Ge4SeTe3 [P2/c] by DFT-r2SCAN -> enthalpy of formation -0.04 eV per atom
intermetallic PtCo2Cu2Al5 [C2/m] by DFT-PBEsol -> enthalpy of formation -0.50 eV per atom
CrSeI [P21/m], nanosheet, 1-layer slab by TM (remark: doubtful: it includes the strain energy of another functional's geometry) -> enthalpy of formation -0.60 eV per atom
PtSn2NbTe2Se6 [P-1] by SCAN (remark: doubtful: it includes the strain energy of another functional's geometry) -> enthalpy of formation -0.40 eV per atom
AlInTeS2 [Cm] by r²SCAN+D3(BJ)-ATM -> enthalpy of formation -0.81 eV per atom
LuScNb2O8 [P2] by DFT-PBEsol -> enthalpy of formation -3.21 eV per atom
ScIn2Ga2N5 (scandium indium gallium nitride) [Cm] by PET-MAD-S 1.6+D3(BJ) (machine-learned potential) -> enthalpy of formation -0.69 eV per atom
BaCu2Sb2 [P4/nmm] by DFT-r2SCAN -> enthalpy of formation -0.55 eV per atom
Ag4Ac4O4SeS3 [I4mm] by DFT-PBEsol -> enthalpy of formation -2.05 eV per atom
HgGePAs [Cc] by DFT (LDA) -> enthalpy of formation 0.03 eV per atom
intermetallic CaPb [P4/mmm] by DFT-HSE06 (remark: doubtful: it includes the strain energy of another functional's geometry) -> enthalpy of formation -0.57 eV per atom [experimental value: formation enthalpy -28.6 kcal/mol, or -0.62 eV/atom (298 K)]
Cd5STe4 [I4/m] by DFT-r2SCAN -> enthalpy of formation -0.44 eV per atom
intermetallic WPd8 [I4/mmm] by SevenNet-0 (machine-learned potential) -> enthalpy of formation -0.07 eV per atom
Rb2KV3Cl18 (rubidium potassium vanadium chloride) [Imm2] by SevenNet-0 (machine-learned potential) -> enthalpy of formation -1.36 eV per atom
TiMo2Al [F-43m] by DFT-r2SCAN -> enthalpy of formation -0.23 eV per atom
Sr3CaAl4O10 (strontium calcium aluminum oxide) [P1] by SevenNet-0 (machine-learned potential) -> enthalpy of formation -2.99 eV per atom
alpha-Bi2Rh by DFT-HSE06 (remark: doubtful: it includes the strain energy of another functional's geometry) -> enthalpy of formation -0.35 eV per atom
intermetallic Ti5VRh6 [Immm] by DFT-PBEsol -> enthalpy of formation -0.72 eV per atom
Ag3TeSe3F [R3m] by DFT-HSE06 -> enthalpy of formation -0.39 eV per atom
VMo4 [R-3m] by SevenNet-0 (machine-learned potential) -> enthalpy of formation -0.07 eV per atom
intermetallic Ru4Au5 [I4/mmm] by DFT-PBEsol -> enthalpy of formation 0.30 eV per atom
Sc5Ir4In [P4/mmm] by WC (remark: doubtful: it includes the strain energy of another functional's geometry) -> enthalpy of formation -0.93 eV per atom
intermetallic Mg3Au2Zn4 [C2/m] by DFT-r2SCAN -> enthalpy of formation -0.27 eV per atom
Al4Ga5InP6Sb4 [Cm] by PET-OMat-S (machine-learned potential) -> enthalpy of formation -0.26 eV per atom
Ca4YSe5 (calcium yttrium selenide) [I4/mmm] by rev-vdW-DF2 (remark: doubtful: it includes the strain energy of another functional's geometry) -> enthalpy of formation -2.05 eV per atom
Sc3Ru2NiSn3 [P-62m] by DFT-r2SCAN -> enthalpy of formation -0.62 eV per atom
intermetallic PdAgZn2 [P4/mmm] by DFT-HSE06 (remark: doubtful: it includes the strain energy of another functional's geometry) -> enthalpy of formation -0.36 eV per atom
intermetallic AuCuSn3 [P-1] by DFT-PBEsol -> enthalpy of formation -0.07 eV per atom
Y3IrO (yttrium iridium oxide) [Cmcm] by DFT-r2SCAN -> enthalpy of formation -1.70 eV per atom
SnCd2SeS3 [P1] by DFT-PBEsol -> enthalpy of formation -0.49 eV per atom
PdNb2S6 (palladium niobium sulfide) [C2/m] by r²SCAN+D3(BJ) -> enthalpy of formation -1.04 eV per atom
InPd4BiSb2 (indium palladium bismuth antimonide) [Imm2] by PET-MAD-S 1.6 (machine-learned potential) -> enthalpy of formation -0.42 eV per atom